Calculated properties

When Al7Ag2CaSr2 in #12 is calculated with HSE06, the density of states within about 0.4 eV of the Fermi energy is 0.344 states/eV per atom.

We ran r²SCAN+SOC on bismuth on the molybdenum site in A15 Mo3Ge (sublattice concentration 1/24) and found that its density of states within about 0.4 eV of the Fermi energy is 0.520 states/eV per atom.

We ran PBEsol on Pd4MgCa2Sb3 in #115 and found that its density of states within about 0.4 eV of the Fermi energy is 0.474 states/eV per atom.

We ran HSEsol on InPd5Ge in #123 and found that its density of states within about 0.4 eV of the Fermi energy is 0.253 states/eV per atom.

We ran HSE06 on hafnium on the titanium site (6-fold site) in CuTi5Sb2 in #140 (10% Hf substitution) and found that its density of states within about 0.4 eV of the Fermi energy is 0.693 states/eV per atom.

When a neutral Zn interstitial in Zr4ZnO2 in P21/m (28-atom cell) is calculated with r²SCAN, the density of states within about 0.4 eV of the Fermi energy is 0.492 states/eV per atom.

When AlB3PAs3 in #6 is calculated with vdW-DF3-opt1, the density of states within about 0.4 eV of the Fermi energy is 0.047 states/eV per atom.

When NbW3S6Se2 in P3m1 is calculated with rVV10, the density of states within about 0.4 eV of the Fermi energy is 0.219 states/eV per atom.

We ran r²SCAN+SOC on RhPt5 in P4/mmm and found that its density of states within about 0.4 eV of the Fermi energy is 1.407 states/eV per atom.

When TiCoPtAl in I-4m2 is calculated with PBEsol (remark: doubtful: the average over energy may be far from the value at the Fermi level itself, and can even change the other way), the density of states within about 0.4 eV of the Fermi energy is 0.624 states/eV per atom.

We ran HSE06 on selenium on the nitrogen site (site 1 of 2) in Ti8N3O in #12 (sublattice concentration 1/9) and found that its density of states within about 0.4 eV of the Fermi energy is 0.427 states/eV per atom.

We ran OFR2 on A15 AuTa3 in #223 and found that its density of states within about 0.4 eV of the Fermi energy is 1.111 states/eV per atom.

When Ga4Rh5Ta in #123 is calculated with r²SCAN, the density of states within about 0.4 eV of the Fermi energy is 0.347 states/eV per atom.

We ran EV93 on Nb3Al4C6 in #166 and found that its density of states within about 0.4 eV of the Fermi energy is 0.248 states/eV per atom.

We ran optB88-vdW on Na substituting for Sb in Cu3SbS4 in Pmn21 (1 in 4) and found that its density of states within about 0.4 eV of the Fermi energy is 0.514 states/eV per atom.

When a neutral native tellurium interstitial in ordered YTe0.5S0.5 in #194 (32-atom simulation cell) is calculated with r²SCAN+SOC, the density of states within about 0.4 eV of the Fermi energy is 0.313 states/eV per atom.

We ran HSE06 on gallium on the tin site (next to 2 Si and 2 Sn) in Sn2GeSi11 in #1 (sublattice concentration 1/4) and found that its density of states within about 0.4 eV of the Fermi energy is 0.028 states/eV per atom.

When a neutral native molybdenum interstitial in MoTa3S7Se in #160 (36-atom simulation cell) is calculated with HSEsol (remark: doubtful: the cells may differ in a second way, such as a distortion that only some of them made, so their differences needn't come from the stated change), the density of states within about 0.4 eV of the Fermi energy is 0.451 states/eV per atom.

We ran r²SCAN on P substituting for C in Ti2GaC MAX phase in P63/mmc (1 in 8) and found that its density of states within about 0.4 eV of the Fermi energy is 0.389 states/eV per atom.

We ran HSE06 on cadmium on the indium site in silver indium selenide in #166 (sublattice concentration 1/7) and found that its density of states within about 0.4 eV of the Fermi energy is 0.291 states/eV per atom.

When Ti2CaO4 in #63 is calculated with HSE12s, the density of states within about 0.4 eV of the Fermi energy is 0.034 states/eV per atom.

We ran PBEsol on Mg5AgZn2 in Fmmm and found that its density of states within about 0.4 eV of the Fermi energy is 0.325 states/eV per atom.

When a neutral Pt-on-Fe antisite in Sc2FePt in Fm-3m (32-atom cell) is calculated with r²SCAN (remark: doubtful: the cells may be in different spin or electronic states, so their differences needn't come from the stated change), the density of states within about 0.4 eV of the Fermi energy is 0.722 states/eV per atom and the net spin magnetization integrated over the cell is 3.944 Bohr magnetons.

When Ni5Ge2 in #66 is calculated with HSE06, the density of states within about 0.4 eV of the Fermi energy is 0.401 states/eV per atom.

When a neutral Sc-on-Sn antisite in Mg2ScSn in P4/mmm (32-atom cell) is calculated with r²SCAN, the density of states within about 0.4 eV of the Fermi energy is 0.516 states/eV per atom.

When a neutral native germanium interstitial in ordered Sn0.5Ge0.25Si0.25 in #40 (32-atom simulation cell) is calculated with PBEsol, the density of states within about 0.4 eV of the Fermi energy is 0.211 states/eV per atom.

When AlCu2Ni3 in #12 is calculated with HISS, the density of states within about 0.4 eV of the Fermi energy is 0.233 states/eV per atom.

We ran PBEsol on a neutral niobium vacancy in In2CuNb in #123 (32-atom simulation cell) and found that its density of states within about 0.4 eV of the Fermi energy is 0.358 states/eV per atom.

We ran PBEsol on nickel on the copper site in auricupride (Cu3Au) (sublattice concentration 1/24) and found that its density of states within about 0.4 eV of the Fermi energy is 0.324 states/eV per atom.

When tantalum on the scandium site in In3Sc2La in #123 (sublattice concentration 1/8) is calculated with v2-sregTM, the density of states within about 0.4 eV of the Fermi energy is 0.837 states/eV per atom.

We ran rVV10 on Zr2Hf3S8Te2 in #8 and found that its density of states within about 0.4 eV of the Fermi energy is 0.189 states/eV per atom.

We ran r²SCAN on Al32WPd15 in #229 (remark: doubtful) and found that its density of states within about 0.4 eV of the Fermi energy is 0.359 states/eV per atom.